[HISS] F on O's site in amorphous In-Ga oxide (In:Ga = 1:1), at an O site originally bonded to Ga at 1.88 Å, Ga at 1.93 Å, In at 2.17 Å (remark: a learned potential made the glass; not checked against measurements; one site in one model; includes a lasting rearrangement of the glass): Fermi level, counted upwards from the conduction band minimum, at which the ion takes two electrons and parts into a neutral O vacancy and a distant ion (charge +1) = 0.58 eV
[DD-PBE0] fluorine-on-oxygen substitutional defect in amorphous indium-gallium-zinc oxide (In:Ga:Zn molar ratio of 1:3:6), O site originally coordinated by three In (2.12, 2.29, 2.41 Å) and one Zn (2.15 Å) (remark: a learned potential made the glass; not checked against measurements; one site in one model): Fermi level, counted upwards from the conduction band minimum, at which the ion takes two electrons and parts into a neutral O vacancy and a distant ion (charge +1) = -0.01 eV